Compound, Case, Functional, Remark, Isotropic Hf-177 hyperfine coupling of the atom with the most spin (charge state +1) [MHz]
V_O with 2 added H near the a-HfO2/a-SiO2 interface, 0.3 angstroms inside the HfO2 (amorphous) from interface 1, HSE06, one site in one model; this method missed its lab check, 36.4